DFT results

Mn₅PdPt₄ (P4/m, tetragonal), (100) slab; r2SCAN; work function Φ: 4.06 eV
Cs₃AgI₂ (P3̄m1, trigonal), (011̄4) slab; r2SCAN; work function Φ: 2.14 eV